First-principles data

MgZnSe$_2$ in I$\bar{4}$2d, Zn$_{\mathrm{Se}}$ center by HSE -> transition level above valence band (+4/+2) 0.28 eV, transition level below conduction band (+4/+2) 2.78 eV, transition level above valence band (+2/+1) 1.74 eV, transition level below conduction band (+2/+1) 1.32 eV, transition level above valence band (+1/0) 1.82 eV, transition level below conduction band (+1/0) 1.24 eV
LiTlS in P4/nmm, H$_{\mathrm{i}}$ center by r2SCAN+rVV10 with HSE06 band edges -> transition level above valence band (+1/-1) 1.40 eV, transition level below conduction band (+1/-1) 0.11 eV